First-principles data

the transition state of the gas-phase protolysis Rh(C2H4)2Cp + CH3OH → Rh(C2H4)2(CH3O) + CpH (on the singlet surface) was studied in ωB97X-D3(BJ), where its imag. freq. (abs. value) equals 575 1/cm and its overall charge on the first reactant's atoms by Hirshfeld (stockholder) partitioning equals 0.12 e.
Within LAK on r²SCAN geometries, an O atom (bonded to 3 Ga; 3.12 Å from the defect) at interstitial H (charge -1; as a hydroxyl; nearest metals Ga at 2.4 Å, Zn at 2.6 Å, Zn at 2.6 Å, In at 2.8 Å and Ga at 2.9 Å) in amorphous InGaZnO_x (In/Ga/Zn molar ratio 2/2/1) (remark: such values missed their lab check; a learned potential made the glass; it may ionize in a larger cell; metals trap two of the electrons, and in HSE06 such forms are almost never as stable as charge +1) is found to have a C_Q(¹⁷O) of 4.36 MHz.
wurtzite AlN with a nitrogen vacancy at a 180° domain wall on the (213̄0) plane (IDB* domain wall, kink-to-kink distance 2½ cells, step carried by the kinks already present, charge state q = +1, planar defect density of 1 per 123 Å² of wall) was studied in r²SCAN on r²SCAN+rVV10 geometries (remark: not checked against measurements; uncorrected for its images' field, which can attract the wall), where its binding energy between defect and domain wall, E_b > 0 for attraction equals 0.229 eV and its absolute energy difference between the two domains equals 0.000 eV.
Within ωB97M-V//r²SCAN+rVV10, the reaction B2H6(g) → BH3* + BH3(g) (dissociative adsorption; one BH3 stays on the Si atom) at the two atoms of one dimer (bare Si and bare Ge) on otherwise H-covered Si(001)-2×1 (2.36 nm² cell) (remark: not checked against measurements) is found to have an E_ads before reaction (negative = bound) of -0.43 eV, an overall reaction energy, from separated reactants to separated products of 0.60 eV and an E_rxn at the most stable site found (separated products vs. separated reactants) of 0.02 eV.
The reaction phenol → OPh* + H* (by O-H scission) on bare W(110) (1.13 nm² cell) was studied in rev-vdW-DF2//r²SCAN+rVV10 (remark: not checked against measurements), where its final-state energy with products adsorbed, relative to reactants at infinite separation equals -3.74 eV.
Si on In's site next to a vacancy of O in bixbyite In2O3 in Ia-3 (in its lowest form at each charge) was studied in r²SCAN (remark: not checked against measurements), where its trace of the relaxation volume tensor for q = +3, E_F at the VBM equals -3.3 Å3, its V_rel (q = +3, E_F = CBM) equals 12.9 Å3, its minimum dE_f/dε over defect orientations for biaxial tensile strain in the (001) plane, q = +3, E_F at the VBM equals 4 meV/%, its largest (most positive) strain derivative of the formation energy among defect orientations, (001) biaxial tension, charge state +3, Fermi level at the valence band maximum equals 60 meV/%, its strain derivative of the defect formation energy for uniaxial stress along [110] (tensile strain positive), charge state +3, E_F at the VBM, minimum over defect orientations equals -50 meV/% and its upper limit over orientations of the formation energy vs. tensile strain slope, uniaxial stress along [110], charge +3, Fermi energy at the valence band edge equals 81 meV/%.
W_Li in ferroelectric LiNbO₃ was studied in G0W0 from r²SCAN + r²SCAN relaxation energies (remark: spin-orbit coupling matters here, and is left out; less sure for a partly filled d or f shell; an unsure finite-size correction; the host's gap is unsure; not converged with the cell's size; not checked against measurements), where its transition level ε(+5/+4) measured from the VBM equals 3.49 eV.
The reaction C5H9O2* + H2 → tBuCOOH + H* at a full inhibitor layer of pivalic acid (bound by tBuCOOH + OH* → C5H9O2* + H2O; 2.8 per nm²) on amorphous SiO₂ surface with an OH density of 4.1 nm⁻² (1.45 nm² supercell) was studied in r²SCAN+rVV10 (remark: one patch of a glass that a learned potential made; the slab has a lower form), where its partial charge of the reacting Si atom at the transition state from Bader analysis equals 3.30 e.
Within rev-vdW-DF2, the reaction Ti(CH3)(Cp)* → Ti(Cp)* + CH3* on Si-terminated TiSi(210) (axes b < c < a) (remark: this method missed its lab check) is found to have a reaction barrier measured from the adsorbed reactant of 1.26 eV.
One N2 molecule in P-doped silica glass (PSG, atomic P/Si = 1/8, Si₃₂P₄O₇₄ supercell) (static geometry at the minimum-energy site of one simulation cell, centre 3.25 Å from the closest atom of the guest-free glass, closest contact N···O = 3.13 Å) was studied in r²SCAN+rVV10 (remark: the glass is a bond-switching model), where its total Bader charge of the molecule equals 0.00 e, its separation of the bonded atoms in the molecule equals 1.112 angstrom, its maximum displacement d_max of any glass atom equals 0.03 angstrom and its E_strain (glass) equals 0.00 eV.
An In atom (with a share of the trapped electrons; neighbours O at 2.16, 2.19 and 2.19 Å; nearest metal In at 2.85 Å; 2.6 Å from the defect) at interstitial H (charge -1; as a hydroxyl; nearest metals Ga at 2.2 Å, In at 2.6 Å, In at 2.6 Å, Zn at 2.9 Å and In at 3.4 Å) in amorphous InGaZnO₄ generated with a cooling rate of 270 K/ps was studied in r²SCAN (remark: a learned potential made the glass; it may ionize in a larger cell; metals trap two of the electrons, and in HSE06 such forms are almost never as stable as charge +1), where its change in s-orbital occupation in the atomic sphere relative to the same atom in the defect-free structure equals 0.26.
a single Ir adatom at an A step (with a square microfacet) of Co(0001) was studied in transition-state theory on RPBE (remark: the same calculation in r2SCAN+rVV10 missed its lab check on barriers), where its hop frequency per pathway on the terrace at 25 °C equals 1.5e+10 s⁻¹ and its hop frequency per pathway on the terrace at 100 °C equals 3.8e+10 s⁻¹.